Calculations on the Ta(Hf)-Zr(Hf) complex in monoclinic hafnium oxide (charge state -1, total spin 1, approximate point group C1) with DD-PBE0 on HSE06 geometries yield a sum of Hf atomic spin populations of 0.17 electrons, a sum of O atomic spin populations of 0.55 electrons, a sum of Ta atomic spin populations of 1.22 electrons and a sum of Zr atomic spin populations of 0.07 electrons. With rev-vdW-DF2, we obtain for atomic N adsorbed on Ru(0001) precovered with 5.9 Cl per nm² (1.02 nm² cell) a nearest-neighbour N_ads–Ru_surf distance of 1.87 Å.